Simulation summary

Task: estimate the DFT-PBEsol result for Ti4Si3O (space group Cmmm).
Answer: average DOS within approximately ±0.2 eV of the Fermi level 0.651 states/eV per atom

Task: estimate the PET-OMat-S (machine-learned potential) result for Ag$_{12}$Ga$_3$Sn (space group P4/mmm).
Answer: wavenumber of the lowest-lying optical phonon at the Brillouin zone centre (negative if imaginary) 35.65 1/cm

Task: estimate the DFT-r2SCAN result for ZrTiCo$_2$ (space group P4/mmm) (P4/mmm chemical order, 67% hetero-pairs).
Answer: mass density 7.135 g cm⁻³, avg. NN distance r$_{NN}$ 2.663 Å, a-axis length 6.203 Å and cell length c 6.218 Å

Q: What does PET-MAD-S 1.6 (machine-learned potential) give for Sn3Si3C8 (space group R3m) (at 4.5 GPa)?
A: The volume per atom is 11.9 A^3/atom.